Q: What does r²SCAN give for CLa3Mg (#221)?
A: The mean atoms-in-molecules (AIM) charge on La is 1.06 e, the mean atoms-in-molecules (AIM) charge on Mg is -1.16 e and the mean atoms-in-molecules (AIM) charge on C is -2.01 e.

Q: What does r²SCAN give for Ga2MgMn (#123)?
A: The mean Bader atomic volume of magnesium is 6.4 Å3, the mean Bader atomic volume of manganese is 13.1 Å3 and the mean Bader atomic volume of gallium is 22.7 Å3.

Q: What does r²SCAN give for Ag2InMg7 (#156)?
A: The unscreened Drude plasma frequency ħω_p is 5.91 eV, the lowest principal unscreened plasma frequency is 5.38 eV, the energy of the lowest plasmon mode is 10.04 eV, the localized surface plasmon resonance quality factor −ε1/ε2 at 633 nm is 0.48, the solar absorptance of an opaque sample is 25 % and the T_lum (film thickness 10 nm) is 15 %.

Task: estimate the r²SCAN result for C2PtU2 (#139).
Answer: Im ε_inter at ħω = 0.5 eV 42, Im ε_inter at ħω = 0.75 eV 28, Im ε_inter at ħω = 1 eV 25, Im ε_inter at ħω = 1.25 eV 19, Im ε_inter at ħω = 1.5 eV 14 and Im ε_inter at ħω = 2 eV 15